Calculated properties

| Formula | Case | Theory | Remark | Hf 4f7/2 core-electron binding energy (CEBE) from the adsorbate-free substrate's vacuum level on a scale anchored to one measured line [eV] |
|---|---|---|---|---|
| pristine monoclinic HfO2(-111) | Hf atom (in C9H17HfN2; bonded to 2 N and 5 C, and to 3 O of the surface) of the adsorbed product of the step HfCp(NMe2)3 → Hf(C5H5)(NMe2)2* + NMe2*, coverage = 0.76/nm2 | PBEsol ΔSCF on r2SCAN+rVV10 geometries | its lab check passed, but had no case like this; its calibration, in a metal, may not carry over; the product may have lower forms; less sure for a transition metal in a compound | 21.36 |
| low-cristobalite SiO2 (101) facet terminated by single silanols at 4.9/nm² | Hf atom (in Cl3H2HfO3Si; bonded to O and 3 Cl, and to O of the surface) of the adsorbed product of the step Si-O-H* + HfCl4 → Si-O-HfCl3* + HCl (earlier: SiCl4 binds at O-H and loses Cl as HCl, then H2O replaces the grafted group's Cl with OH, releasing HCl (three times)), coverage = 0.61/nm2 | r2SCAN ΔSCF on r2SCAN+rVV10 geometries | its lab check passed, but had no case like this; its calibration, in a metal, may not carry over; the product may have lower forms; less sure for a transition metal in a compound | 23.05 |